[r2SCAN meta-GGA] a-InZnO (In:Zn = 1:2), O atom (bonded to 2 In and 2 Zn at 1.99 to 2.25 Å), melt-quench model no. 6, without defects (remark: such values missed their lab check; a learned potential made the glass): ¹⁷O quadrupole coupling constant (C_Q) = 2.18 MHz, asymmetry parameter of the nuclear quadrupole interaction = 0.56
[r2SCAN meta-GGA] a-GaZnO (Ga:Zn = 5:1), O atom (bonded to 3 Ga; 2.85 Å from the defect) at an O vacancy (charge 0; the missing O was bonded to 3 Ga; nearest metals Ga at 1.5 Å, Ga at 1.7 Å, Ga at 2.9 Å, Ga at 3.0 Å and Zn at 3.5 Å) (remark: such values missed their lab check; a learned potential made the glass): ¹⁷O quadrupole coupling constant (C_Q) = 5.01 MHz, asymmetry parameter of the nuclear quadrupole interaction = 0.87
[r2SCAN meta-GGA] InGaZnO₄ (amorphous, low density, 5.24 g/cm³), O atom (neighbours Zn at 2.01 Å (which has 4 O), In at 2.09 Å (5 O), In at 2.14 Å (6 O), Zn at 2.16 Å (3 O); 2.92 Å from the defect) at an O vacancy with one H 2.8 Å away (charge -1; as H on metal; the missing O was bonded to 2 Ga and 2 Zn; the metals nearest to the vacant site are Ga at 1.5 Å, Ga at 1.6 Å, Zn at 2.5 Å, Zn at 2.8 Å and Ga at 3.6 Å) (remark: such values missed their lab check; a learned potential made the glass; metals trap two of the electrons, and in HSE06 such forms are almost never as stable as charge +1): ¹⁷O quadrupole coupling constant (C_Q) = 2.53 MHz, asymmetry parameter of the nuclear quadrupole interaction = 0.81
[LAK on r2SCAN geometries] amorphous multicomponent oxide with In, Ga and Zn cations in a mole ratio of 3:1:1, O atom (bonded to 2 In, 1 Ga and 1 Zn; 3.13 Å from the defect) at an O vacancy holding two H (charge 0; as two H on metals; the missing O was bonded to 1 In and 2 Ga; nearest metals Ga at 2.0 Å, Ga at 2.2 Å, In at 2.7 Å, In at 3.4 Å and In at 3.6 Å) (remark: such values missed their lab check; a learned potential made the glass): ¹⁷O quadrupole coupling constant (C_Q) = 2.46 MHz
[HSE06 on r2SCAN geometries] a-InGaO (In:Ga = 2:1), O atom (bonded to 3 In; 3.99 Å from the defect) at interstitial H (charge -1; as a hydroxyl; nearest metals Ga at 2.4 Å, In at 2.7 Å, In at 2.8 Å, Ga at 2.8 Å and In at 3.0 Å) (remark: such values missed their lab check; a learned potential made the glass; it may ionize in a larger cell; metals trap two of the electrons, and in HSE06 such forms are almost never as stable as charge +1): ¹⁷O quadrupole coupling constant (C_Q) = -3.63 MHz
[r2SCAN meta-GGA] a-GaZnO (Ga:Zn = 1:5), O atom (bonded to 4 Zn; to 5 Zn without the defect; 3.00 Å from the defect) at an O vacancy holding two H (charge +2; as one H on metal and a hydroxyl; the missing O was bonded to 1 Ga and 3 Zn; nearest metals Ga at 1.7 Å, Zn at 2.1 Å, Zn at 2.1 Å, Zn at 2.3 Å and Zn at 3.4 Å) (remark: such values missed their lab check; a learned potential made the glass; the sign means little, as η is near 1): ¹⁷O quadrupole coupling constant (C_Q) = -1.90 MHz, asymmetry parameter of the nuclear quadrupole interaction = 0.91
[r2SCAN meta-GGA] amorphous multicomponent oxide with In, Ga and Zn cations in a mole ratio of 5:1:6, O atom (bonded to 4 Zn; 3.08 Å from the defect) at an O vacancy holding two H (charge +2; as one H on metal and a hydroxyl; the missing O was bonded to 1 In and 2 Zn; nearest metals Zn at 1.9 Å, Zn at 2.0 Å, In at 2.2 Å, Zn at 2.7 Å and Zn at 3.1 Å) (remark: such values missed their lab check; a learned potential made the glass): ¹⁷O quadrupole coupling constant (C_Q) = -2.08 MHz, asymmetry parameter of the nuclear quadrupole interaction = 0.48
[LAK on r2SCAN geometries] amorphous multicomponent oxide with In, Ga and Zn cations in a mole ratio of 1:3:6, O atom (bonded to 1 In and 3 Zn; 3.47 Å from the defect) at an O vacancy (charge 0; the missing O was bonded to 1 Ga and 3 Zn; nearest metals Zn at 1.5 Å, Ga at 1.6 Å, Zn at 2.0 Å, Zn at 2.7 Å and Zn at 3.5 Å) (remark: such values missed their lab check; a learned potential made the glass): ¹⁷O quadrupole coupling constant (C_Q) = -1.00 MHz
[r2SCAN meta-GGA] Ga₂O₃ with an amorphous structure, O atom (bonded to 3 Ga at 1.80 to 1.90 Å), melt-quench model no. 5, without defects (remark: such values missed their lab check; a learned potential made the glass): ¹⁷O quadrupole coupling constant (C_Q) = 4.09 MHz, asymmetry parameter of the nuclear quadrupole interaction = 0.60
[HSE06 on r2SCAN geometries] amorphous multicomponent oxide with In, Ga and Zn cations in a mole ratio of 3:1:2, O atom (bonded to 1 In, 1 Ga and 1 Zn; to 2 In, 1 Ga and 1 Zn without the defect; 3.42 Å from the defect) at interstitial H (charge -1; as H on metal; nearest metals Zn at 1.6 Å, Zn at 1.8 Å, Zn at 3.0 Å, Zn at 3.6 Å and Ga at 3.7 Å) (remark: such values missed their lab check; a learned potential made the glass; usually not the lowest form at this charge; includes a lasting rearrangement of the glass): ¹⁷O quadrupole coupling constant (C_Q) = 3.47 MHz
[r2SCAN meta-GGA] a-GaZnO (Ga:Zn = 2:1), O atom (of a hydroxyl; neighbours Ga at 1.90 Å (which has 3 O), Zn at 1.95 Å (4 O); H at 0.988 Å; 0.99 Å from the defect) at interstitial H (charge -1; as a hydroxyl; nearest metals Ga at 2.3 Å, Zn at 2.5 Å, Ga at 2.7 Å, Zn at 2.8 Å and Ga at 2.9 Å) (remark: such values missed their lab check; a learned potential made the glass; metals trap two of the electrons): ¹⁷O quadrupole coupling constant (C_Q) = 5.92 MHz, asymmetry parameter of the nuclear quadrupole interaction = 0.68
[HSE06 on r2SCAN geometries] a-GaZnO (Ga:Zn = 1:1), O atom (bonded to 2 Ga and 1 Zn; 3.19 Å from the defect) at interstitial H (charge +1; as a hydroxyl; nearest metals Ga at 2.4 Å, Ga at 2.5 Å, Ga at 2.6 Å, Zn at 2.9 Å and Zn at 3.1 Å) (remark: such values missed their lab check; a learned potential made the glass; includes a lasting rearrangement of the glass; the sign means little, as η is near 1): ¹⁷O quadrupole coupling constant (C_Q) = -4.46 MHz
[r2SCAN meta-GGA] a-GaZnO (Ga:Zn = 1:2), O atom (bonded to 1 Ga and 2 Zn; 3.58 Å from the defect) at an O vacancy (charge 0; the missing O was bonded to 4 Zn; nearest metals Zn at 1.5 Å, Zn at 1.6 Å, Zn at 1.9 Å, Zn at 2.2 Å and Zn at 3.1 Å) (remark: such values missed their lab check; a learned potential made the glass): ¹⁷O quadrupole coupling constant (C_Q) = 5.07 MHz, asymmetry parameter of the nuclear quadrupole interaction = 0.29
[r2SCAN meta-GGA] a-InZnO (In:Zn = 2:1), O atom (bonded to 2 In and 1 Zn; 2.82 Å from the defect) at interstitial H (charge -1; as H on metal; nearest metals Zn at 1.7 Å, In at 2.0 Å, Zn at 2.5 Å, In at 3.1 Å and In at 3.3 Å) (remark: such values missed their lab check; a learned potential made the glass; usually not the lowest form at this charge; includes a lasting rearrangement of the glass): ¹⁷O quadrupole coupling constant (C_Q) = 5.27 MHz, asymmetry parameter of the nuclear quadrupole interaction = 0.06
[HSE06 on r2SCAN geometries] amorphous In-Ga oxide (In:Ga = 1:2), O atom (bonded to 3 Ga at 1.85 to 1.96 Å), defect-free, quenched sample 8 (remark: such values missed their lab check; a learned potential made the glass): ¹⁷O quadrupole coupling constant (C_Q) = 5.61 MHz
[HSE06 on r2SCAN geometries] a-InZnO (In:Zn = 5:1), O atom (bonded to 2 In and 2 Zn; 2.80 Å from the defect) at interstitial H (charge -1; as H on metal; nearest metals In at 1.9 Å, In at 1.9 Å, In at 3.2 Å, In at 3.2 Å and In at 3.5 Å) (remark: such values missed their lab check; a learned potential made the glass; usually not the lowest form at this charge; includes a lasting rearrangement of the glass): ¹⁷O quadrupole coupling constant (C_Q) = -2.13 MHz